Calculated properties

| Formula | Symmetry | System | Theory | Result |
|---|---|---|---|---|
| Mo2RhCu | Pmmm | on the lattice of Mo2RhPt | GAM | calculated energy gap 0.0 eV |
| Sr$_4$P$_2$ClBr | P2/m | - | GAM | average electron effective mass 0.31 m_e |